Simulation summary

[transition-state theory on r2SCAN+rVV10] clean ruthenium (0001) surface, reaction CH3O3S* → CH3O2S* + O* at a full inhibitor layer of methanesulfonic acid (bound by MeSO3H → CH3SO3* + ½ H2; 5.7 per nm²), 1.57 nm² cell (remark: this method missed its lab check on layers' densities and losses; with estimated vibrations): log10(A/s⁻¹) for the forward reaction at 250 °C = 15.0, log10 k_fwd (k_fwd in s⁻¹) at 250 °C = -2.8
[transition-state theory on r2SCAN+rVV10] bare W(110), reaction CH3SO3* → CH3* + SO2* + O* at a full inhibitor layer of methanesulfonic acid (bound by MeSO3H → CH3SO3* + ½ H2; 6.1 per nm²), 1.48 nm² cell (remark: this method missed its lab check on layers' densities and losses; other bonds change too; with estimated vibrations): log10(A/s⁻¹) for the forward reaction at 250 °C = 13.9, log10 k_fwd (k_fwd in s⁻¹) at 250 °C = -1.1
[transition-state theory on r2SCAN+rVV10] clean copper (111) surface, reaction C2F3O2* → C2F3O* + O* at a full inhibitor layer of CF3COOH (bound by CF3COOH → C2O2F3* + ½ H2; 6.1 per nm²), 1.48 nm² cell (remark: this method missed its lab check on layers' densities and losses; other bonds change too): log10(A/s⁻¹) for the forward reaction at 250 °C = 13.2, log10 k_fwd (k_fwd in s⁻¹) at 250 °C = -8.4
[transition-state theory on r2SCAN+rVV10] bare TiN(100), reaction C2H3O2* → C2H3O* + O* at a full inhibitor layer of acetic acid (bound by AcOH → C2H3O2* + ½ H2; 5.6 per nm²), 1.78 nm² cell (remark: this method missed its lab check on layers' densities and losses): log10(A/s⁻¹) for the forward reaction at 250 °C = 13.3, log10 k_fwd (k_fwd in s⁻¹) at 250 °C = -7.9
[transition-state theory on r2SCAN+rVV10] a-Si₃N₄ with an areal density of 4.3 per nm² for NH₂ and 4.3 per nm² for NH, reaction C7H5O2* + H* → C6H6 + CO2* at a full inhibitor layer of benzoic acid (bound by PhCOOH + NH2* → C7H5O2* + NH3; 4.3 per nm²), 1.16 nm² cell (remark: this method missed its lab check on layers' densities and losses; its edge-sharing tetrahedra may be unusually reactive; one patch of a glass that a learned potential made; the slab has a lower form; with estimated vibrations): log10(A/s⁻¹) for the forward reaction at 250 °C = 13.8, log10 k_fwd (k_fwd in s⁻¹) at 250 °C = -22.9
[transition-state theory on r2SCAN+rVV10] amorphous Ta₂O₅ surface bearing 4.7 OH groups per nm², reaction C5H13O2Si* + H* → C3H8 + C2H6O2Si* at a full inhibitor layer of trimethoxy(propyl)silane (bound by Si(nPr)(OMe)3 + H* → SiC5H13O2* + CH4O; 1.6 per nm²), 1.27 nm² cell (remark: this method missed its lab check on layers' densities and losses; one patch of a glass that a learned potential made; the slab has a lower form; with estimated vibrations): log10(A/s⁻¹) for the forward reaction at 250 °C = 13.2, log10 k_fwd (k_fwd in s⁻¹) at 250 °C = -3.7
[transition-state theory on r2SCAN+rVV10] amorphous Al₂O₃ surface bearing 7.2 OH groups per nm², reaction C2H5S* → C2H4 + S* + H* at a full inhibitor layer of ethanethiol (bound by EtSH + OH* → C2H5S* + H2O; 4.5 per nm²), 1.11 nm² cell (remark: this method missed its lab check on layers' densities and losses; one patch of a glass that a learned potential made; the slab has a lower form; with estimated vibrations): log10(A/s⁻¹) for the forward reaction at 250 °C = 13.5, log10 k_fwd (k_fwd in s⁻¹) at 250 °C = -8.5